Compound  Case  Method  Remark  Result
MoO2Br2* → MoO2Br* + Br* on Mo(110) already carrying 10.7 × 10¹⁴ O adatoms/cm²  slab cell with a surface area of 1.12 nm²  harmonic transition-state theory on optB88-vdW//rev-vdW-DF2  the same calculation in rev-vdW-DF2 missed its lab check on clean surfaces' barriers; the layer rearranges into a higher form than its reference, and a lower one may exist; it may split as it lands; the layer has a lower arrangement that the search missed; the barrier may be too high, as the path starts above the reactants' lowest state  log10 of the forward rate constant in s⁻¹ (200 °C) 6.3; log10 of the forward rate constant in s⁻¹ (300 °C) 7.5; log10 of the forward rate constant in s⁻¹ (400 °C) 8.3
H2O* → OH* + H* on Ru(10-15) already carrying 8.9 × 10¹⁴ O adatoms/cm²  slab cell with a surface area of 1.35 nm²  harmonic transition-state theory on optB88-vdW//rev-vdW-DF2  the same calculation in rev-vdW-DF2 missed its lab check on clean surfaces' barriers; the layer rearranges into a higher form than its reference, and a lower one may exist; the search may have missed a lower arrangement of the layer  log10 of the forward rate constant in s⁻¹ (200 °C) -1.0; log10 of the forward rate constant in s⁻¹ (300 °C) 1.5; log10 of the forward rate constant in s⁻¹ (400 °C) 3.3; log10 of the backward rate constant in s⁻¹ (300 °C, per site at unit coverages) 5.6; log10 of the reaction probability per collision from the gas (300 °C, if the layer doesn't block it) -6.4